Formula; Symmetry; System; Method; Remark; Result
h-BN; P63/mmc; vacancy of N next to interstitial H, at the measured lattice, charge 0, atom: B with 1 H at 1.18 Å and 2 N at 1.43 Å, 1.2 Å from the defect; HSE06 ΔSCF on r2SCAN geometries; such values missed their lab check, which had only other elements; ΔEB(B 1s) relative to the perfect crystal -0.66 eV
O2_ad → 2 O_ad on Ir(211) with a preadsorbed O layer of 9.1 atoms nm⁻²; -; cell cross-section 1.09 nm^2; r2SCAN+rVV10//rev-vdW-DF2; "the same calculation in rev-vdW-DF2 missed its lab check on clean surfaces' barriers; the layer has a lower arrangement that the search missed; the layer rearranges into a higher form than its reference, and a lower one may exist; the search may have missed a lower arrangement of the layer"; transition-state destabilization relative to the clean surface, both energies referenced to the gas (positive = less stable) 1.61 eV
amorphous In-Zn-O with In:Zn = 1:2; -; "O atom (bonded to 4 Zn; 3.42 Å from the defect) at an O vacancy (charge +2; the missing O was bonded to 2 In and 2 Zn; nearest metals In at 2.2 Å, Zn at 2.2 Å, In at 2.3 Å, Zn at 2.8 Å and Zn at 3.4 Å)"; r2SCAN; "such values missed their lab check; a learned potential made the glass"; "nuclear quadrupole coupling constant C_Q of ¹⁷O -3.32 MHz; EFG asymmetry parameter η 0.77"
Ti-O bond-breaking reaction in wet etching of Ti silicate by aqueous HF (cluster model Ti(OSiH3)2(OH)-OSiH3); -; 3 added explicit waters, c(etchant) = 1 mol/L, via initial addition of the new group to the metal; ωB97M-V/SMD//B3LYP-D4; "this method missed its lab check; the metal has fewer neighbors than in many solids, so may react far more easily than its film; the metal may hold too few waters; ωB97M-V's barriers on metals are below measured ones; forms with a further bridge, which can be much lower, were left out"; "gas-phase electronic contribution to the activation free energy at 25 °C -14.0 kJ/mol; implicit solvation contribution to the free energy barrier at 25 °C 62.7 kJ/mol; zero-point energy contribution to the Gibbs free energy of activation at 25 °C -0.8 kJ/mol; ΔH_therm contribution to ΔG‡(25 °C) -3.5 kJ/mol; −TΔS‡ at 25 °C 7.3 kJ/mol"
Cu on the Mo site at the tetragonal MoSi2(110)‖β-Si3N4(0001) coincidence interface; -; optimal segregation site, A = 0.53 nm² per solute, coincidence lattice of 3:1 surface meshes, azimuthal rotation 29.9°, Si3N4 strained by 3.1% and 2.8%; r2SCAN; an idealized interface, with no sites tried inside the Si3N4; "nearest Si neighbor distance of the Cu solute 2.50 angstrom; nearest Mo neighbor distance of the Cu solute 3.10 angstrom; nearest N neighbor distance of the Cu solute 3.33 angstrom; atoms-in-molecules (AIM) charge of the Cu solute atom -0.25 e; Voronoi atomic volume of segregated Cu 15.2 Å3"
single B atom inserted into amorphous TiSi; -; averaged over supercells, no ZPE correction; RPBE on rescaled r2SCAN geometries; "not checked against measurements; the chain of hops may not join up in DFT; for H in metallic glasses such barriers are mostly above the measured ones; a learned potential made the glass"; "permeation activation energy of boron per atom, relative to α-rhombohedral B 1.29 eV; activation barrier for diffusion 1.94 eV"
amorphous In-Ga oxide (In:Ga = 3:1); -; O atom (bonded to 3 In and 1 Ga at 2.04 to 2.24 Å), defect-free, quenched sample 6; HSE06 on r2SCAN geometries; "such values missed their lab check; a learned potential made the glass"; nuclear quadrupole coupling constant C_Q of ¹⁷O -2.63 MHz
Pt; Fm-3m; interstitial sulfur diffusion; r2SCAN+rVV10 on rescaled r2SCAN geometries; "not checked against measurements; run without spin, though r2SCAN would give the crystal moments; the small cell strains the interstitial, raising its energy; the small cell strains the saddle, raising its energy"; "3D migration energy barrier Em without zero-point correction 0.96 eV; energy barrier to diffusion in 3D with zero-point vibrational energy from r2SCAN 0.93 eV"
cleavage of SiH2I2* into SiHI2* + H* on a TaSi2(10-12) slab terminated by Si and pre-covered by 7.9 CH3O per nm²; -; cell cross-section 1.53 nm^2; r2SCAN+rVV10//rev-vdW-DF2; "the same calculation in rev-vdW-DF2 missed its lab check on clean surfaces' barriers; the layer has a lower arrangement that the search missed; the surface itself rearranges; counts from the reactant's rearranged layer; the top may be too high, as its layer is in a higher form than the reactant's; the search may have missed a lower arrangement of the layer; may include a further rebuilding of the surface"; saddle-point energy with respect to the gaseous reactant 1.16 eV
(-111) HfF4; -; reaction Hf* + 4 F* + 3 HCl(g) → Hf vacancy + HfFCl3(g) + 3 HF(g) at a top Hf atom (originally bonded to 6 F), 1.78 nm^2 surface supercell; rev-vdW-DF2//r2SCAN+rVV10; r2SCAN+rVV10 missed its lab check on which materials etch; overall reaction energy per atom removed 2.98 eV
one additional Co atom in normal-density a-SiO2 (bond-switching model); -; charge q = +2, EF − E_VBM = Eg/2, mean of the per-cell minimum-energy sites; DD-PBE0 on r2SCAN geometries; "not checked against measurements; the glass is a bond-switching model"; E_sol vs. isolated Co atom -1.79 eV
amorphous In-Ga-O with In:Ga = 1:1; -; "O atom (bonded to 3 In and 1 Ga; to 2 In and 1 Ga without the defect; 3.58 Å from the defect) at an O vacancy with one H 3.4 Å away (charge -1; as H on metal; the missing O was bonded to 3 In and 1 Ga; the metals nearest to the vacant site are In at 1.5 Å, In at 2.0 Å, Ga at 2.2 Å, In at 3.3 Å and Ga at 3.6 Å)"; LAK on r2SCAN geometries; "such values missed their lab check; a learned potential made the glass; metals trap two of the electrons, and in HSE06 such forms are almost never as stable as charge +1"; nuclear quadrupole coupling constant C_Q of ¹⁷O 2.36 MHz
molybdenum nitride MoN; Pnma; He bound to the N vacancy, He with 4 Mo and 3 N neighbors, including vacancy formation, chemical potentials from gaseous He and pure N; RPBE on rescaled r2SCAN geometries; "not checked against measurements; the defect's cell may have distorted, which slightly raises its energy"; "E_sol (no ZPE) 5.13 eV; zero-point-corrected dissolution energy (zero-point term from r²SCAN) 5.23 eV"
the reaction AlH2(CH3O)* → AlH(CH3O)* + H* on Al-terminated D023-ZrAl3(110); -; -; r2SCAN+rVV10//rev-vdW-DF2; the same calculation in rev-vdW-DF2 missed its lab check; "Ea from the adsorbed reactant 0.32 eV; saddle-point energy with respect to the gaseous reactant -2.46 eV"
C; Fd-3m; complex formed by substitutional beryllium and substitutional magnesium, q = -1, S = 1/2, approximate Cs symmetry; DD-PBE0 on HSE06 geometries; -; "total beryllium spin population 0.00 electrons; total carbon spin population 0.95 electrons; total magnesium spin population 0.05 electrons"
reconstructed variant of OH-bearing amorphous InGaZnO4; -; recoil ejection of In from the surface, In knocked outward at 0° to the surface normal, starting 2.19 Å below the highest atom, 6 In-O bonds to the substrate, 1.16 nm² supercell at 0 K; r2SCAN; "not checked against measurements; a learned potential made the glass"; frozen-geometry removal energy E_rem of neutral In 12.39 eV
formation of SiHCl2 and GeH3Cl from SiHCl3 and GeH3 via gas-phase abstraction; -; -; PBE0-D3(BJ)//ωB97X-D3(BJ); the same calculation in ωB97M-V missed its lab check on activation energies; H(TS) − H(separated reactants) at 298 K on the doublet (S = 1/2) surface 70.3 kJ/mol
SiC; F-43m; Ge_Si at the Si core of the 90° Shockley partial dislocation, Burgers vector 1/6⟨112⟩, line along ⟨110⟩, glide plane (111), core structure: glide set, with the double-period reconstruction, one defect per 12.3 Å of line; r2SCAN; this method missed its lab check in Si; "defect–dislocation interaction energy, attraction counted as positive, Fermi energy 0.52 eV above the valence band edge 0.30 eV; defect–dislocation interaction energy, attraction counted as positive, Fermi energy 1.72 eV above the valence band edge 0.30 eV"
amorphous In-Ga-Zn oxide (In:Ga:Zn = 2:1:3); -; "O atom (bonded to 1 In, 1 Ga and 2 Zn; 3.78 Å from the defect) at interstitial H (charge -1; as a hydroxyl; nearest metals Zn at 2.4 Å, Ga at 2.5 Å, Ga at 2.5 Å, Ga at 2.6 Å and Zn at 3.3 Å)"; r2SCAN; "not checked against measurements; a learned potential made the glass; metals trap two of the electrons, and in HSE06 such forms are almost never as stable as charge +1; includes a lasting rearrangement of the glass; without the cell's charged background, about 0.2 eV higher per unit of positive charge; with the core hole its sign may differ"; "initial-state chemical shift of the O 1s binding energy from its mean in the defect-free film -0.59 eV; change in the atom's initial-state O 1s binding energy on introducing the defect 0.02 eV"
monoclinic ZrO2; P21/c; vacancy on Zr's site, charge -4; HSE06 (partly with r2SCAN force constants) + T-matrix; "not checked against measurements; the defect's scattering is probably a little low; a charged defect's resonance can depend on the cell's size; the change in the bonds probably reaches beyond the atoms calculated; the host's anharmonic force constants fit less well than usual; a lower structure may have been missed; this charge state may not be the stable one"; frequency of the lowest phonon-scattering resonance, sharp or broad, determined from scattering phase shifts 2.8 THz
a-InGaZnO (In:Ga:Zn = 2:3:1); -; "Ga atom (bonded to 4 O; to 5 O without the defect; 3.70 Å from the defect) at interstitial H (charge -1; as a hydroxyl; nearest metals Ga at 2.3 Å, Zn at 2.5 Å, Zn at 2.8 Å, Ga at 2.9 Å and In at 2.9 Å)"; HSE06 on r2SCAN geometries; "such values missed their lab check; a learned potential made the glass; it may ionize in a larger cell; metals trap two of the electrons, and in HSE06 such forms are almost never as stable as charge +1"; C_Q(⁷¹Ga) -25.9 MHz
nickel silicide Ni2Si; Pnma; Mg impurity, chemical potentials bounded by the elemental phases or spontaneous vacancy formation, competing compounds not considered; RPBE on r2SCAN geometries; "not checked against measurements; the whole cell distorts, so it may depend on the cell's size; this route is in doubt"; "equilibrium Ea for interstitial diffusion from the ground-state site, Ni-rich 5.19 eV; equilibrium Ea for interstitial diffusion from the ground-state site, Si-rich 4.30 eV"
Ge; Fd-3m; carbon on the germanium site at the undissociated screw dislocation, Burgers vector 1/2⟨110⟩, line along ⟨110⟩, core structure: glide set, reconstructed with a double period, one defect per 16.1 Å of line; r2SCAN; -; "shortest interatomic distance from C in the bulk crystal (charge state 0) 2.10 angstrom; net charge on the carbon atom from Löwdin population analysis, for the bulk defect with total charge 0 -0.61 e; defect-induced volume change upon relaxation in the bulk, charge 0 -27.0 Å3"
bare β-Si3N4(0001); -; "surface Si atom (bonded to 3 N, and to Mo of the adsorbate; 0.1 Å below the adsorbate-free surface's top heavy atom) beside reacted Mo(CO)6 (split into C5MoO5 (on N and Si) and CO (on N and Si)), coverage 0.67 per nm²"; PBEsol ΔSCF on r2SCAN+rVV10 geometries; "its lab check passed, but had no case like this; the surface is metastable, as it has a lower form; other products may be lower"; "Si 2p3/2 core-level binding energy (CLBE, from the surface's pre-adsorption vacuum level, aligned to one measured peak) 106.29 eV; Si 2p3/2 binding energy shift relative to the substrate peak -0.43 eV"